Computed values

| Compound | Symmetry | System | Method | Remark | Result |
|---|---|---|---|---|---|
| Mo | Im$\bar{3}$m | ordered alloy with hafnium at a site fraction x = 1/16 on the molybdenum sublattice, Mo$_{15}$Hf (Pm-3m), neutral cell | PBEsol | - | mean lattice parameter ⟨a⟩ (host-cell basis) 3.147 Å |
| chlorine-terminated Si$_{0.5}$Ge$_{0.5}$(100) (2×1 reconstruction, one chlorine atom at each end of every dimer) | - | band of the Si-Cl stretch of Cl bonded to Si (4 modes per cell), slab model with a cell area of 1.2 nm² | r2SCAN+rVV10 | not checked against measurements; one random arrangement of the alloy | absolute IR intensity A per cell (E-field perpendicular to the surface) 60 km/mol |
| an O vacancy near the interface of orthorhombic HfO2(100) on amorphous Al2O3 | - | 1.9 Å into the amorphous Al2O3 from interface 2, at a site bonded to 3 Al | HSE06 | one site in one model | integrated spin density in charge state +1 1 Bohr magnetons; closest Al–Al distance across the vacancy at charge +1 2.92 Å; max. Hirshfeld spin per atom (Al, q = +1) 0.38 Bohr magnetons |
| cluster of 4 Ta atoms on α-cristobalite SiO$_2$(101) terminated by 2.4 OSi(CH3)3 and 2.4 OH groups per square nanometer | - | non-reacted adsorption configuration | r2SCAN+rVV10 | this method missed its lab check; may include a change of the surface itself; an atom lies within the surface; the two forms lie at unlike depths, so it's no preference of shape; rests on an intact structure that is metastable against reacting with the surface; the flat form isn't level | energy of the heaped or upright form relative to the flat-lying form -0.27 eV |
| double-layer MoSSe with AbA BcB stacking order and S-terminated outer surfaces (planes S, Mo, Se, Se, Mo, S) | - | biaxial strain of -4%, stacking sequence read from the bottom up, capital letters denote anions | HSE06-D3(BJ) on r2SCAN+rVV10 geometries | not checked against measurements | potential step (top vacuum minus bottom vacuum) -21.4 mV |
| wurtzite AlN | P63mc | Y on Al's site next to interstitial H, charge -1, Cs symmetry | HSE06 at r2SCAN's lattice | - | interatomic distance d_H–Al from the defect H, averaged over 2 adjacent Al atoms 1.779 Å |
| surface reaction HCOOH* → COOH* + H* over Ru(10$\bar{1}$5) in the presence of 1.8 adsorbed acac groups per nm² | - | 1.69 nm² cell, acac: acetylacetonate | optB88-vdW//rev-vdW-DF2 | the same calculation in rev-vdW-DF2 missed its lab check on clean surfaces' barriers; any barrier to entering the layer is left out; the saddle is mainly another motion than the bond's breaking | TS energy vs. gas-phase reactant -1.26 eV |
| gallium zinc oxide (amorphous, 2 Ga per 1 Zn) | - | Zn atom (bonded to 4 O; 3.55 Å from the defect) at an O vacancy with one H 2.8 Å away (charge -1; as H on metal; the missing O was bonded to 2 Ga and 1 Zn; the metals nearest to the vacant site are Ga at 1.5 Å, Ga at 1.5 Å, Zn at 2.6 Å, Ga at 3.5 Å and Zn at 3.5 Å) | r2SCAN | such values missed their lab check; a learned potential made the glass; metals trap two of the electrons | ⁶⁷Zn quadrupole coupling constant (C_Q) 7.5 MHz; quadrupolar asymmetry parameter η$_Q$ 0.68 |
| a-Si:H with 10 at.% H (H$_{12}$Si$_{108}$ model) | - | reaction Si-Si + CH3OH → Si-OCH3 + H-Si of one molecule with one Si-Si bond, single site chosen for low TS energy: bond length 2.47 Å, attacked Si bound to 4 Si, leaving Si bound to 4 Si at 102°, 104° and 135° to the reacting bond | PBE0-D3(BJ) on r2SCAN+rVV10 geometries | the same calculation in r2SCAN+rVV10 missed its lab check on reaction energies; a learned potential made the glass; some cells of the glass have a lower form | reaction energy ΔE referenced to the isolated molecule and the bare glass, negative if favorable -0.44 eV |
| Zn$_4$SeS$_3$ | P$\bar{4}$3m | $\mathrm{H_{i}}$, ordered alloy | r2SCAN with HSE06 band edges | a lower state may be missing | highest stable defect charge state 1 e; minimum stable charge q$_{min}$ -1 e |
| the transition state for diffusion of N into the Sc-terminated ScSi(010) surface | - | axes c < a < b, the most weakly bound atom of an adsorbed layer of 10.3 N atoms/nm² (6 per cell), with the others left on the surface, between its most stable site on the surface and that up to 2.15 Å deep | rev-vdW-DF2 | - | N vibrational frequency (lower of two transverse modes, frozen lattice) 442 cm-1; higher of the two N vibrational frequencies perpendicular to the path (host atoms fixed) 633 cm-1 |
| the Σ11 (113)[1-10] symmetric tilt grain boundary in fluorite NiSi2 | - | pulled along its normal at 0 K with the lateral lattice held, 42-site bicrystal 3.8 Å across at its narrowest with boundaries 12 Å apart, 450 eV cutoff, strain counted from the clean bicrystal's length, tension positive | RPBE | - | σ$_{nn}$(ε = 0%) 0.5 GPa; σ$_{nn}$(ε = 3%) 5.8 GPa; σ$_{nn}$(ε = 6%) 10.0 GPa; σ$_{nn}$(ε = 9%) 13.2 GPa; σ$_{nn}$(ε = 12%) 15.7 GPa |